Simulation summary

monoclinic Y4Ni3RuGa (space group Cm) by mBEEF (remark: doubtful: it includes the strain energy of another functional's geometry) => ΔH_mix relative to Y4Ni4Ga (C2/m) and Y4Ru4Ga (C2/m) -14.55 meV per atom
tetragonal NbIr8 (space group I4/mmm) by r²SCAN+SOC (remark: doubtful: it includes the strain energy of another functional's geometry) => ΔEf -0.25 eV atom⁻¹
(110)-oriented tetragonal Pd8Sn surface (space group I4/mmm), film 5.9 angstroms in thickness by DFT-r2SCAN => DOS within ~0.2 eV of EF 1.131 states/eV per atom
(101)-oriented tetragonal CaHf4Zn5 surface (space group P4/mmm), film 13.0 angstroms in thickness by r²SCAN+SOC (remark: doubtful: it includes the strain energy of another functional's geometry) => surface energy σ 1.81 J/m²
(10-10)-oriented hexagonal Ni3In2 surface (space group P6_3/mmc), film 9.0 angstroms in thickness by r²SCAN+rVV10 => DOS within ~0.2 eV of EF 0.605 states/eV per atom
monoclinic Ca2CoC2N2 (space group C2/c), Cu_Co defect, site fraction 1/4 by DFT-PBEsol (remark: doubtful: it relaxed to a cell whose proportions differ from the given one's by over 8%) => DOS within ~0.4 eV of EF 0.247 states/eV per atom
tetragonal Zr3Al2 (space group P4_2/mnm), Ti_Zr defect (site 2 of 3), site fraction 1/24 by DFT-r2SCAN => substitution energy 0.46 eV
orthorhombic Ag2Cu3Al8 (space group Cmmm) by DFT-HSE06 => DOS within ~0.4 eV of EF 0.205 states/eV per atom